[r2SCAN+rVV10] AsP (R-3m): mean on site force constant (As) = 143 N/m, mean on site force constant (P) = 146 N/m
[DFT-r2SCAN] Gd2GeB2O8 (Pbcn): mean on site force constant (Gd) = 217 N/m, mean on site force constant (Ge) = 609 N/m, mean on site force constant (B) = 476 N/m, mean on site force constant (O) = 307 N/m
[r2SCAN+rVV10] Hg3BeTe4 (I-42m): mean on site force constant (Hg) = 64 N/m, mean on site force constant (Be) = 89 N/m, mean on site force constant (Te) = 113 N/m
[DFT-r2SCAN] BaBi6O4(PO4)4 (P-1): mean on site force constant (Ba) = 131 N/m, mean on site force constant (Bi) = 185 N/m, mean on site force constant (P) = 958 N/m, mean on site force constant (O) = 275 N/m
[DFT-r2SCAN] ordered In0.25Ga0.75N (P-43m): mean on site force constant (In) = 294 N/m, mean on site force constant (Ga) = 273 N/m, mean on site force constant (N) = 281 N/m
[r2SCAN+U] CaTi4O8 (P-1): mean on site force constant (Ca) = 116 N/m, mean on site force constant (Ti) = 327 N/m, mean on site force constant (O) = 201 N/m
[r2SCAN+rVV10] LiUO2(AsO4)·4H2O (P4/n): mean on site force constant (Li) = 80 N/m, mean on site force constant (U) = 772 N/m, mean on site force constant (H) = 264 N/m, mean on site force constant (As) = 792 N/m, mean on site force constant (O) = 375 N/m
[DFT-r2SCAN] Ag6RhF12 (R-3): mean on site force constant (Ag) = 106 N/m, mean on site force constant (Rh) = 647 N/m, mean on site force constant (F) = 85 N/m